Simulation summary

Mn_Ta in MoNTa (P4/nmm, tetragonal) (1 in every 8 substituted) was studied in DFT (PBEsol), where its energy of substitution equals 2.30 eV.

Within DFT (r2SCAN), GeNb2Si5Ti (C2, monoclinic) is found to have a DOS near E_F (about ±0.4 eV) of 0.274 states/eV per atom, a Hill shear modulus of 139.1 GPa, an E_Hill of 327.1 GPa, an energy relative to the composition-weighted average of TiNb2Ge6 and TiNb2Si6 in their C222 forms of 10.84 meV per atom, a Poisson's ratio ν_H in the Hill approximation of 0.175 and an isotropic aggregate V_P of 7.924 km/s.

Mo_Nb in niobium(II) sulfide (NbS) (P-3m1, trigonal) (1 in every 18 substituted) was studied in r2SCAN+SOC, where its DOS near E_F (about ±0.4 eV) equals 0.610 states/eV per atom.

ordered TiW0.5Mo0.5S4 (Imm2, orthorhombic) was studied in r2SCAN+rVV10 (remark: doubtful: the average over energy may be far from the value at the Fermi level itself, and can even change the other way), where its DOS near E_F (about ±0.4 eV) equals 0.269 states/eV per atom.

CuGa4Ni2Y (R-3m, rhombohedral) was studied in hybrid DFT (HSE06), where its theoretical VBM–CBM gap equals 0.00 eV.

Within DFT (r2SCAN), ordered Sc2Te0.5Se2.5 (C2, monoclinic) is found to have an atomic volume of 25.4 Å³/atom.

Within DFT (r2SCAN), the ordered Cd0.2Zn0.8S0.2Se0.8 (100) surface (I-4m2, tetragonal) (6.0 Å thick film) is found to have a CBM depth below vacuum of 3.65 eV.

Within rVV10, a neutral Pt interstitial in PtPd3Se8 (C2/m) (36-atom cell, from the pure elements) is found to have an E_form of 0.43 eV.

Sc_Zn^{0} (site 4 of 4) in Mg3ScZn8 (P3m1, trigonal) (pure-element reservoirs, 36-atom supercell) was studied in DFT (r2SCAN), where its E_form equals 0.62 eV.

the AuInPdY (110) surface (F-43m, cubic) (7.2 Å thick film) was studied in SevenNet-0 (machine-learned potential), where its specific surface energy equals 0.75 J/m2.

Within hybrid DFT (HSE06), the CSi5Sn2 (010) surface (Cm, monoclinic) (3.9 Å thick film) (remark: doubtful: it includes the strain energy of another functional's geometry) is found to have a specific surface energy of 0.89 J/m2.

Within hybrid DFT (HSE06), the (110) surface of Co3Al (Fm-3m) (7.9 Å film) (remark: doubtful: it includes the strain energy of another functional's geometry) is found to have a specific surface energy of 1.84 J/m2.